First-principles data

Formula, Symmetry, System, Method, Remark, Result
NaAuCl2, Amm2, at 3 GPa, DFT-PBEsol, doubtful, cell length a 3.979 Å; d_max from Na to its first coordination shell 3.096 Å
LiMn2InTe4, I-42m, -, DFT-PBE, -, cell length a 6.364 Å; c lattice constant 12.68 Å; density ρ 4.797 g cm⁻³; mean nearest-neighbour (NN) spacing 2.731 Å
CaCoNiP2, I-4m2, uniaxially strained by +1.2% along [001], DFT-PBEsol, -, cell length a 3.826 Å; c lattice constant 9.468 Å; density ρ 5.263 g cm⁻³; mean nearest-neighbour (NN) spacing 2.387 Å; minimum first-shell coordination distance d_min of Ca 2.957 Å; d_max from Ca to its first coordination shell 3.043 Å
MoReS4, P-6m2, at a pressure of 1 GPa, PBE+D3(BJ), -, cell length a 3.128 Å; c lattice constant 11.82 Å; density ρ 6.804 g cm⁻³; mean nearest-neighbour (NN) spacing 2.396 Å; minimum first-shell coordination distance d_min of Mo 2.395 Å; d_max from Mo to its first coordination shell 2.395 Å